Calculated properties

formula & space group & method & mean free path of electrons at 300 K in r2SCAN [nm] \\
\hline
Y5CdTe4 & I4/m & phonons alone in r²SCAN, at 300 K & 7.4 \\
ScTi$_{4}$N$_{5}$ & C2/m & phonons alone in r²SCAN, at 300 K & 4.0 \\
Nd$_{5}$Mg$_{2}$ & C2/c & phonons alone in r²SCAN, at 300 K & 0.8 \\
ScNiAl$_{2}$ & Cmcm & phonons alone in r²SCAN, at 300 K & 10.1 \\
Cu$_{2}$Te$_{3}$ & Pmma & phonons alone in r²SCAN, at 300 K & 3.2 \\
Pt3GaB & R32 & phonons alone in r²SCAN, at 300 K & 5.3 \\
Cu3TiSe4 & P-43m & phonons alone in r²SCAN, at 300 K & 1.7 \\
Mg5Cd2In5 & C2/m & phonons alone in r²SCAN, at 300 K & 8.8 \\
rock-salt NbC & Fm-3m & phonons alone in r²SCAN, at 300 K & 3.2 \\
Ni3Si4 & R-3m & phonons alone in r²SCAN, at 300 K & 8.9 \\
Ba$_{3}$Ag$_{3}$Zn & Cmcm & phonons alone in r²SCAN, at 300 K & 3.1 \\
Hf$_{6}$N & P$\bar{3}$1m & phonons alone in r²SCAN, at 300 K & 3.5 \\
V$_{4}$BC$_{2}$ & Cmcm & phonons alone in r²SCAN, at 300 K & 3.3 \\
Mg$_{2}$InN & P6$_{3}$/mmc & phonons alone in r²SCAN, at 300 K & 4.8 \\
Li$_{6}$In$_{3}$Sn & P2$_{1}$/m & phonons alone in r²SCAN, at 300 K & 6.6 \\
Pd$_{5}$Se$_{2}$ & C2/c & phonons alone in r²SCAN, at 300 K & 2.2 \\